Calculated properties

tetragonal Zr<sub>2</sub>V<sub>2</sub>GeSi [P4mm] by DFT (PBE) -> density 6.375 g/cm³, mean distance to the nearest neighbour 2.630 Å, lattice constant a 3.708 Å, lattice constant c 7.293 Å, mean distance from the Zr site to its first shell of neighbours 2.984 Å
rhombohedral C<sub>3</sub>Si<sub>3</sub>N<sub>8</sub> [R3] by DFT (PBE) -> density 3.043 g/cm³, mean distance to the nearest neighbour 1.449 Å, lattice constant a 8.499 Å, lattice constant c 6.081 Å, mean distance from the C site to its 4 nearest neighbours 1.642 Å
CsCl-type TiCo by DFT (PBE) -> density 6.696 g/cm³, mean distance to the nearest neighbour 2.582 Å, lattice constant a 2.981 Å, mean distance from the Ti site to its 8 nearest neighbours 2.582 Å [observed: a = 2.986 Å (CsCl type)]
tetragonal TiInN<sub>2</sub> [P4/mmm] by DFT-LDA -> density 7.293 g/cm³, mean distance to the nearest neighbour 2.188 Å, lattice constant a 3.094 Å, lattice constant c 4.535 Å, mean distance from the In site to its 6 nearest neighbours 2.214 Å
tetragonal MnCuAl<sub>2</sub> [P4/mmm] by DFT (PBE) -> density 5.417 g/cm³, mean distance to the nearest neighbour 2.592 Å, lattice constant a 2.814 Å, lattice constant c 6.675 Å, mean distance from the Cu site to its 12 nearest neighbours 2.676 Å
rhombohedral hafnium titanate [R-3m] by r2SCAN meta-GGA -> density 8.079 g/cm³, mean distance to the nearest neighbour 2.098 Å, lattice constant a 3.500 Å, lattice constant c 16.88 Å, mean distance from the Ti site to its 8 nearest neighbours 2.106 Å [observed: HfTiO4 (Pbcn): density = 7.21 g/cm³]
ScInO3 [R3c] by DFT (PBEsol) -> density 5.657 g/cm³, mean distance to the nearest neighbour 2.074 Å, lattice constant a 5.410 Å, lattice constant c 14.44 Å, mean distance from the In site to its 6 nearest neighbours 2.200 Å
CrTi3HfN5 [I4mm] by DFT (PBEsol) -> density 7.618 g/cm³, mean distance to the nearest neighbour 2.058 Å, lattice constant a 3.021 Å, lattice constant c 21.21 Å, mean distance from the Hf site to its 6 nearest neighbours 2.153 Å
NbSiC2 [Cm] by DFT-LDA -> density 5.411 g/cm³, mean distance to the nearest neighbour 1.925 Å, lattice constant a 26.88 Å, lattice constant b 3.125 Å, lattice constant c 5.319 Å, β of the conventional cell 95.11 °
cubic indium monosulfide [Fm-3m] by DFT (PBEsol) -> density 5.605 g/cm³, mean distance to the nearest neighbour 2.792 Å, lattice constant a 5.583 Å, shortest distance from In to another atom 2.792 Å [observed: InS (orthorhombic, Pnnm): density = 5.2 g/cm³ (298 K)]
W3MoSe12 [P4] by DFT (PBEsol) -> density 5.853 g/cm³, mean distance to the nearest neighbour 2.343 Å, lattice constant a 6.163 Å, lattice constant c 11.92 Å, mean distance from the Se site to its first shell of neighbours 2.406 Å
orthorhombic perovskite yttrium scandate by DFT (PBE) -> density 4.825 g/cm³, mean distance to the nearest neighbour 2.132 Å, lattice constant a 5.741 Å, lattice constant b 7.995 Å, lattice constant c 5.454 Å, shortest distance from Sc to another atom 2.093 Å [observed: density = 4.931 g/cm³ (perovskite, from unit-cell volume)]
rhombohedral Pb<sub>2</sub>HfSnO<sub>6</sub> [R3m] by DFT (PBE) -> density 9.292 g/cm³, mean distance to the nearest neighbour 2.135 Å, lattice constant a 5.858 Å, lattice constant c 14.57 Å, mean distance from the Hf site to its 6 nearest neighbours 2.092 Å
CsCl-type LiAu [Pm-3m] by DFT (PBE) -> density 11.12 g/cm³, mean distance to the nearest neighbour 2.704 Å, lattice constant a 3.123 Å, mean distance from the Au site to its 8 nearest neighbours 2.704 Å
tetragonal AlRh<sub>2</sub> [I4/mmm] by DFT (PBEsol) -> density 9.529 g/cm³, mean distance to the nearest neighbour 2.537 Å, lattice constant a 2.867 Å, lattice constant c 9.870 Å, mean distance from the Rh site to its 14 nearest neighbours 2.796 Å
W3Cr3Ga2 [Pmm2] by DFT (PBE) -> density 12.48 g/cm³, mean distance to the nearest neighbour 2.465 Å, lattice constant a 4.751 Å, lattice constant b 4.944 Å, lattice constant c 4.799 Å, mean distance from the W site to its 14 nearest neighbours 2.806 Å